Simulation summary

According to r2SCAN, an In atom (bonded to 5 O and 1 H; to 7 O without the defect; 2.44 Å from the defect) at an O vacancy holding one H (charge +1; as H on metal; the missing O was bonded to 1 In and 2 Ga; nearest metals Ga at 1.9 Å, Ga at 2.5 Å, In at 2.6 Å, In at 2.9 Å and Ga at 3.6 Å) in In-Ga-O in the amorphous phase (In:Ga at. ratio 2:1) (remark: such values missed their lab check, which had only other elements; a learned potential made the glass) has a quadrupole coupling C_Q of ¹¹⁵In of 249 MHz and a field-gradient asymmetry η of 0.69. At the PBEsol level, wurtzite AlN alloyed with In and La at 4.17% and 4.17% of the cation sites, respectively (zero stress, one Al44In2La2N48 SQS supercell, coherent switching path through the planar layered-hexagonal structure) (remark: the same calculation in r2SCAN+rVV10 missed its lab check; real films switch at far lower fields) shows an intrinsic coercive field from the path's steepest slope (forward) of 29.1 MV/cm and an intrinsic coercive field from the path's steepest slope (backward) of 28.7 MV/cm. According to HSE06 + one-dimensional multiphonon theory, the Ti_In-V_In complex in bixbyite In2O3 in Ia-3 (In sites: CN = 6 to O, d_avg = 2.18 Å, and CN = 6 to O, d_avg = 2.19 Å, M = 1 μB (q = -1), 0 μB (q = -2), metastable at q = -1) (remark: one charge is never the lowest (negative U); the carrier changes its orbital on the way; the host also self-traps holes; from an extrapolated curve; near or past the s-wave limit, so it only shows fast capture; such values missed their lab check badly, and real capture can be far faster) has a direct multiphonon capture cross-section at 300 K (hole capture at charge -2) of 6.6e-14 cm², a direct multiphonon capture cross-section at 150 K (hole capture at charge -2) of 7.8e-14 cm², a direct multiphonon capture cross-section at 450 K (hole capture at charge -2) of 6.5e-14 cm², a direct multiphonon capture coefficient at 300 K (hole capture at charge -2) of 3.4e-07 cm³/s and an activation energy of the capture cross-section near 300 K (hole capture at charge -2) of 0.00 eV. According to HSE06, interstitial H in amorphous In-Ge oxide (In:Ge = 5:1) (155-atom sample no. 6, Fermi level at the conduction band minimum, against ½H2) (remark: a learned potential made the glass; not checked against measurements) has a formation energy at the most stable site (charge +1) of -1.43 eV and a formation energy at the most stable site (charge -1, counting only the hydride at -1) of 1.11 eV. At the HSE06-D3(BJ)//r2SCAN+rVV10 level, a neutral O atom on As's site in clean GaAs(111)B-2×2 (1.66 nm² cell) (remark: r2SCAN+rVV10 missed its lab check; includes a rearrangement of the surface; the dopant has lost some of that site's bonds) shows a segregation energy from the fifth atomic layer to an adatom's place (negative if favourable) of -0.24 eV and a segregation energy from the fifth atomic layer to the top atomic layer (a site that bears an adatom) (negative if favourable) of -0.59 eV. According to RPBE on r2SCAN geometries, interstitial La in amorphous Mo2C (initially placed in the largest voids and relaxed, averaged over sites) (remark: the same calculation in r2SCAN missed its lab check; a learned potential made the glass; a lower path may be missing; single hops understate the barrier to diffusion) has a barrier of the easiest single hop of 2.51 eV and a solution energy at the easiest hop's saddle (against bulk La) of 4.14 eV. According to optB88-vdW//rev-vdW-DF2, adsorbed Ni(CH2CHCH2)2 on the Ni-terminated δ-phase Ni2Si(100) slab (lattice parameters b < a < c) with a preadsorbed N(CH3)2 coverage of 2.9 nm⁻² (surface cell area 1.05 nm²) (remark: the same calculation in rev-vdW-DF2 missed its lab check on clean surfaces; the layer rearranges into a higher form than its reference, and a lower one may exist; an adsorbed state may be short-lived; it binds differently on the clean surface) has a change in adsorption energy from the clean surface (positive if weaker) of 1.55 eV. According to LDA, rock-salt AlN co-doped with 16.7 at.% B and 16.7 at.% Lu (cation basis) (stress-free, Al32B8Lu8N48 SQS supercell, one configuration) (remark: not checked against measurements) has a lattice constant a of 4.181 Å. At the BEEF-vdW on rev-vdW-DF2 geometries level, an ordered monolayer of the phosphonic acid C18H39O3P (R-PO(OH)2 → RPO3H* + H*, R = octadecyl, H* on a surface anion) on adsorbate-free monoclinic ZrO2(001) surface (remark: this kind of calculation missed its lab check; at one density or more, includes a rearrangement of the surface; at one density or more, protons moved, so the layer isn't quite the equation's product) shows a packing density with the lowest energy per molecule (out of 2.48 and 3.73) of 3.73 molecules/nm². At the LAK on r2SCAN geometries level, an O atom (bonded to 3 Ga at 1.88 to 1.96 Å) in In-Ga-O in the amorphous phase (In:Ga at. ratio 1:2) (defect-free, melt-quenched sample 5) (remark: such values missed their lab check; a learned potential made the glass) shows a quadrupole coupling C_Q of ¹⁷O of 4.30 MHz. According to LAK on r2SCAN geometries, an O atom (neighbours In at 2.02 Å (which has 4 O), In at 2.10 Å (5 O), In at 2.12 Å (6 O); 3.16 Å from the defect) at an O vacancy (charge +2; the missing O was bonded to 2 In and 1 Ga; nearest metals Ga at 2.1 Å, In at 2.5 Å, In at 2.7 Å, In at 3.1 Å and In at 3.2 Å) in amorphous In-Ga oxide (In:Ga = 3:1) (remark: such values missed their lab check; a learned potential made the glass) has a quadrupole coupling C_Q of ¹⁷O of 3.13 MHz and a field-gradient asymmetry η of 0.79. According to RPBE, Mn_5 cluster adsorbed on Al(111) (no reaction with the surface) (remark: the same calculation in r2SCAN+rVV10 missed its lab check; rests on an intact structure that is metastable against reacting with the surface) has an energy of the heaped or upright form less the flat-lying form of 0.32 eV.